Simulation summary

At the GW (G0W0 from r2SCAN) level, Ag₂SnSeS₂ (Cmc2₁) shows a calculated direct band gap of 1.16 eV, a calculated electronic band gap Eg with SOC included of 1.15 eV and a calculated smallest direct gap including spin–orbit coupling (SOC) of 1.15 eV.